r2SCAN predicts that Sc₃Hf₅P₈ (R-3m, #166) has a reflectance (450 nm) of 37 %, a reflectance (550 nm) of 34 %, a reflectance (633 nm) of 31 % and a reflectance (650 nm) of 31 %.
r2SCAN predicts that BaLaMg2Ru (P4/mmm) has a reflectance (450 nm) of 42 %, a reflectance (550 nm) of 46 %, a reflectance (633 nm) of 43 % and a reflectance (650 nm) of 42 %.
r2SCAN gives LaMgAg₄ (F-43m, #216) a reflectance (450 nm) of 54 %, a reflectance (550 nm) of 59 %, a reflectance (633 nm) of 66 % and a reflectance (650 nm) of 67 %.
r2SCAN predicts that HfZr3 (Pmm2) has a reflectance (450 nm) of 60 %, a reflectance (550 nm) of 64 %, a reflectance (633 nm) of 61 % and a reflectance (650 nm) of 61 %.
r2SCAN predicts that bcc Pt has a reflectance (450 nm) of 72 %, a reflectance (550 nm) of 78 %, a reflectance (633 nm) of 83 % and a reflectance (650 nm) of 83 %.
r2SCAN gives BaLaAu₂ (P4/mmm, #123) a reflectance (450 nm) of 25 %, a reflectance (550 nm) of 58 %, a reflectance (633 nm) of 57 % and a reflectance (650 nm) of 56 %.
r2SCAN predicts that V₂WRu₃ (P4/mmm, #123) has a reflectance (450 nm) of 62 %, a reflectance (550 nm) of 63 %, a reflectance (633 nm) of 63 % and a reflectance (650 nm) of 63 %.
r2SCAN gives Sc₂HfAs₃ (I4/mmm, #139) a reflectance (450 nm) of 40 %, a reflectance (550 nm) of 38 %, a reflectance (633 nm) of 37 % and a reflectance (650 nm) of 36 %.